With vdW-DF-cx, we obtain for the (10-10) surface of Mg6MnGa2 (P-62m) (13.9 Å film) (remark: not the ground state; doubtful: it includes the strain energy of another functional's geometry) a surface energy of 0.89 J/m². Calculations on the (10-10) facet of rhombohedral YZrP2 (R-3m) (7.7 Å thick film) with rMS-RPBEl (remark: doubtful: it includes the strain energy of another functional's geometry) yield a surface energy of 1.83 J/m². With r2SCAN, we obtain for the (0 0 1) facet of monoclinic Y2Al3Si2 (C2/m) (12.9 Å thick film) a surface energy of 1.24 J/m². Calculations on the (010) surface of Li2PtO3 (C2/m) (13.5 Å film) with r²SCAN+rVV10 yield a surface energy of 3.30 J/m². With PET-OMat-S (machine-learned potential), we obtain for the (1 0 0) facet of tetragonal Hf4GeSi (I422) (6.5 Å thick film) a surface energy of 2.28 J/m². Calculations on the (1 0 0) facet of tetragonal BaPt2Zn2 (I4/mmm) (4.3 Å thick film) with MACE-MPA-0 (machine-learned potential) yield a surface energy of 0.78 J/m². With PBEsol, we obtain for the (1 0 1) facet of tetragonal Li6S2Se (I4/mmm) (7.9 Å thick film) a surface energy of 0.49 J/m². With r2SCAN, we obtain for the (1 0 0) facet of tetragonal LaNiAs2 (P4/nmm) (7.9 Å thick film) a surface energy of 0.87 J/m². With EAM (force field), we obtain for the (11-20) surface of TaMo6 (R-3) (17.6 Å film) a surface energy of 2.35 J/m². Calculations on the (1 0 0) facet of tetragonal WPt4Cu3 (I4/mmm) (3.9 Å thick film) with r2SCAN yield a surface energy of 2.08 J/m². With HSE06, we obtain for the (111) surface of Rb2RuI6 (Fm-3m) (19.1 Å film) (remark: doubtful: it includes the strain energy of another functional's geometry) a surface energy of 0.02 J/m². Calculations on the (0 1 0) facet of monoclinic Ti2Te3 (C2/m) (3.7 Å thick film) with HSE12s (remark: doubtful: it includes the strain energy of another functional's geometry) yield a surface energy of 0.33 J/m². Calculations on the (0 1 0) facet of orthorhombic TiTaAl4 (Cmcm) (12.2 Å thick film) with MACE-MPA-0 (machine-learned potential) yield a surface energy of 1.88 J/m². With HISS+SOC, we obtain for the (0 0 1) facet of monoclinic RbNaZnS2 (C2/c) (10.6 Å thick film) (remark: doubtful: it includes the strain energy of another functional's geometry) a surface energy of 0.31 J/m². With r2SCAN, we obtain for the (0 1 0) facet of orthorhombic Ca3Zn (Pnma) (9.9 Å thick film) a surface energy of 0.56 J/m². Calculations on the (11-20) facet of hexagonal MgTi5 (P-6m2) (4.4 Å thick film) with LDA (remark: doubtful: it includes the strain energy of another functional's geometry) yield a surface energy of 1.87 J/m².